Simulation summary

3C-SiC, Mn-for-C substitution, charge +1, 2 unpaired electrons, Mn relaxed off the site, like an interstitial beside a vacancy by r2SCAN -> on-site force constant of Mn along the softest direction 8.5 eV/Å², Mn self-force constant in the principal direction of intermediate stiffness 24.7 eV/Å², on-site force constant of Mn along the stiffest direction 24.7 eV/Å²